DFT results

1. triclinic PdB3 (P1): r2SCAN density 6.18 g/cm³, energy above competing phases 55 meV/atom, cohesive energy 5.72 eV/atom, states at Fermi level 0.12 per eV per atom
2. Cu3CdO4 (Pm-3n): r2SCAN+U density 7.13 g/cm³
3. Cs2PbCdO4 (I-4): r2SCAN density 6.17 g/cm³, energy above competing phases 49 meV/atom, cohesive energy 3.34 eV/atom
4. Ta2Os3IrAl2 (Pn-3m): r2SCAN density 16.43 g/cm³, energy above competing phases 81 meV/atom, cohesive energy 7.46 eV/atom, states at Fermi level 0.24 per eV per atom
5. orthorhombic Zr2Te5 (Cmcm): r2SCAN+rVV10 density 7.12 g/cm³, energy above competing phases 253 meV/atom, cohesive energy 4.17 eV/atom, states at Fermi level 0.39 per eV per atom
6. orthorhombic MnPd4B (Cmmm): r2SCAN density 9.57 g/cm³, energy above competing phases 101 meV/atom, cohesive energy 4.61 eV/atom, states at Fermi level 0.17 per eV per atom
7. rhombohedral Al3CrO6 (R32): r2SCAN+U density 4.32 g/cm³, energy above competing phases 9 meV/atom
8. monoclinic CuV4O10 (C2): r2SCAN density 3.84 g/cm³, cohesive energy 5.73 eV/atom, states at Fermi level 0.20 per eV per atom
9. rhombohedral Mg2Al2C2S (R-3m): r2SCAN+rVV10 density 2.92 g/cm³, energy above competing phases 39 meV/atom, cohesive energy 4.82 eV/atom
10. monoclinic PdTaBO6 (P2/c): r2SCAN density 7.19 g/cm³, energy above competing phases 44 meV/atom, cohesive energy 5.98 eV/atom
11. orthorhombic LaY2RhAl3Si2 (Amm2): r2SCAN density 5.07 g/cm³, energy above competing phases 31 meV/atom, cohesive energy 5.04 eV/atom, states at Fermi level 0.28 per eV per atom
12. triclinic Mg2Al4ZrSiN8 (P1): r2SCAN density 3.57 g/cm³